Simulation summary

RPBE//r2SCAN+rVV10 predicts that the etch reaction LiF(s) + 2 PEt3(g) → LiF(PEt3)2(g) of bulk LiF (Fm-3m) (remark: only r2SCAN+rVV10 has a lab check's verdict) has an overall reaction energy per removed atom of 1.39 eV.
PBEsol ΔSCF on r2SCAN geometries predicts that Be on Ga's site next to Ca on Ga's site in beta-Ga2O3 (C2/m) (charge 0, on the Ga site with 4 O at 1.84 to 1.87 Å and the Ga site with 6 O at 1.94 to 2.08 Å, atom: Be with 4 O at 1.57 to 1.72 Å, part of the defect) (remark: such values missed their lab check, which had only other elements) has a ΔE_B(Be 1s) relative to Be_Ga (q = -1) of 0.87 eV.